Calculated properties

The (0 1 0) facet of LaPdSiZn₂ (space group Imm2) (8.6 Å film) was studied in r2SCAN, where its surface formation energy equals 1.20 J m⁻².